Calculated properties

PBEsol on HSE06 geometries run on 4H-CSi, B at an interstitial site (B_{i}), 4H polytype, charge +2, spin 1/2, about C3v symmetry, nucleus: C with 4 Si at 1.88 to 1.90 Å, 4.22 Å from the atom with the most spin, mean of 3 alike finished: ¹³C Fermi contact term a = 26.1 MHz, ¹³C anisotropic hyperfine parameter b (A∥ = a + 2b) = 2.48 MHz, spin density integrated over the atom's Voronoi cell = 0.026 electrons